Computed values

With PBEsol+DMFT, we obtain for a neutral Al monovacancy (V<sub>Al</sub>) (site 3 of 3) in FeIr<sub>4</sub>Al<sub>3</sub> (space group P4/mmm, #123) (32-atom cell) a largest paramagnetic-state d-shell local moment at long times of 2.937 μB and a maximum equal-time d-shell moment of 3.077 μB. Calculations on Ti<sub>5</sub>NbCo<sub>4</sub> (space group P4/mmm, #123) with PBEsol yield a bulk elastic modulus of 158 GPa. With PBEsol, we obtain for Al replacing Ti (Al<sub>Ti</sub>) in NiAs-type TiSe (space group P6<sub>3</sub>/mmc, #194) (1 in 18) a ΔE<sub>sub</sub> of 2.60 eV. With HSE06+D3, we obtain for AlIn5Ga2Te4Se4 (space group Pm) a density ρ of 5.214 g/cm³, a mean nearest-neighbour (NN) spacing of 2.648 angstrom, an a-axis length of 7.057 angstrom, a b lattice parameter of 4.068 angstrom, a c of 17.54 angstrom and an angle β between the conventional lattice vectors a and c of 97.62 degrees. Calculations on a (001)-oriented surface of Ca<sub>3</sub>Pt<sub>4</sub>Ga<sub>2</sub> (space group C2/m, #12) (16.9 Å film) with LDA (remark: doubtful) yield a DOS within ~0.2 eV of E<sub>F</sub> of 0.436 states/eV per atom. With MACE-MPA-0 (machine-learned potential), we obtain for Sn replacing Bi (Sn<sub>Bi</sub>) (site 2 of 2) in SrBi<sub>2</sub>ZrO<sub>6</sub> (space group R3, #146) (1 in 8) a ΔE<sub>sub</sub> of 0.16 eV. With SevenNet-0 (machine-learned potential), we obtain for Mg<sub>3</sub>Pt<sub>2</sub>PdGa<sub>3</sub> (space group P-62m, #189) (remark: doubtful: it relaxed to a cell whose proportions differ from the given one's by over 8%) a bulk elastic modulus of 80 GPa. With HSE12s, we obtain for Ta replacing Nb (Ta<sub>Nb</sub>) in Hf<sub>2</sub>NbS<sub>3</sub>Te<sub>3</sub> (space group P3m1, #156) (1 in 4) a DOS within ~0.4 eV of E<sub>F</sub> of 0.327 states/eV per atom. With HSE06, we obtain for Na3ScF6 (space group P21/c) a computed min. direct gap of 9.173 eV. With PBEsol, we obtain for LaZn<sub>3</sub>In (space group C2/m, #12) a DOS within ~0.4 eV of E<sub>F</sub> of 0.471 states/eV per atom. Calculations on the (010) surface of ScPdAu4 (space group C2/m) (17.3 Å film) with HSE06 yield an electron work function of 4.71 eV. Calculations on the neutral C interstitial (C<sub>i</sub>) in CaRhN (space group P4<sub>2</sub>/mmc, #131) (24-atom cell, from the pure elements) with MACE-MPA-0 (machine-learned potential) yield an E<sub>form</sub> of 1.02 eV.